{"compound": "bare Ru(0001) substrate", "system": "ordered monolayer of the carboxylic acid C12H24O2 (R-COOH → RCOO* + ½ H2, R = undecyl), Γ = 5.29 molecules nm⁻², 1/cell", "method": "r²SCAN+rVV10 on rev-vdW-DF2 geometries", "remark": "not checked against measurements", "per-molecule reaction energy ΔEr (from the uncoated surface and gaseous reactant, ΔEr < 0 favorable) [eV]": -2.26, "surface work function prior to functionalisation [eV]": 5.16}
{"compound": "clean (0001) facet of α-phase Al2O3", "system": "ordered monolayer of the thiol C12H26S (R-SH → RS* + H*, R = dodecyl, H* on a surface anion), Γ = 2.56 molecules nm⁻², 1/cell", "method": "r²SCAN+rVV10 on rev-vdW-DF2 geometries", "remark": "not checked against measurements", "per-molecule reaction energy ΔEr (from the uncoated surface and gaseous reactant, ΔEr < 0 favorable) [eV]": -2.43}